ilmenite-type sodium manganese trichloride (10-11) surface, t_film = 10.8 Å / PBEsol / surface energy γ 0.3 J/m^2
1T-tantalum disulfide, Hf_Ta, sublattice concentration 1/9 / r2SCAN+D3(BJ) / DOS near E_F (about ±0.4 eV) 0.440 states/eV per atom
MgCN2 [R-3m], (10-10) surface, 7.5 Å film / SCAN+rVV10 (remark: doubtful: it includes the strain energy of another functional's geometry) / surface energy γ 1.7 J/m^2
platinum digermanide (PtGe2) [Pnnm], (110) facet, t_film = 12.7 Å / r2SCAN / DOS near E_F (about ±0.4 eV) 0.318 states/eV per atom
Sn2Si5C4Ge3 [Cm] / vdW-DF3-opt2 (remark: doubtful: it includes the strain energy of another functional's geometry) / ΔH_f 0.3 eV atom⁻¹
VAgBaTe3 (001) surface [P21/m], t_film = 9.5 Å / PBEsol / DOS near E_F (about ±0.2 eV) 0.575 states/eV per atom / spin polarisation of the electronic states near the Fermi level 99.93 % / maximum site-projected spin moment 2.066 μB
Mn2GeO4 [Pbam], (010) surface, 4.6 Å film / HSE06 (remark: not the ground state) / net magnetization 1.4 μB/atom
VTi2CN2 [I4/mmm], neutral v_C, periodic cell with 30 atoms / r2SCAN+rVV10 / DOS near E_F (about ±0.4 eV) 0.427 states/eV per atom